Calculated properties

Compound & Symmetry & Method & Si-site bond distance averaged over the first neighbor shell [Å] \\
\hline
Ca3MgSi6 & Pm & DFT (r2SCAN) & 2.420 \\
monoclinic Zr2V2Si3 & C2/m, no. 12 & DFT (r2SCAN) & 2.503 \\